Simulation summary

PbCdS2 (P3m1, #156) (1 GPa) was studied in DFT-PBE, where its mean electron mass equals 0.41 m_e. Mo2SSe3 (P3m1) (+2% biaxial strain in the (0001) plane) was studied in rSCAN, where its mean electron mass equals 0.64 m_e. cubic PbHfO3 (Pm-3m, #221) (2 GPa) was studied in DFT-PBEsol, where its mean electron mass equals 0.27 m_e. InAlN2 (R3m, #160) (-0.8% strain applied along the [0001] axis) was studied in revTPSS, where its mean electron mass equals 0.09 m_e.